Computed values

Q: What does r2SCAN+U and HSE06 give for AgMn3(H2AsO4)(AsO4)2 (C2/c)?
A: The static dielectric constant is 16.

Q: What does r2SCAN + SOC give for conduction electrons in LT-Mo2ZrO8?
A: The thermoelectric power at 900 K and a carrier density of 1e+18 cm⁻³ is -652 μV/K, the thermoelectric power at 900 K and a carrier density of 1e+19 cm⁻³ is -454 μV/K, the thermoelectric power at 900 K and a carrier density of 1e+20 cm⁻³ is -262 μV/K and the thermoelectric power at 900 K and a carrier density of 1e+21 cm⁻³ is -108 μV/K.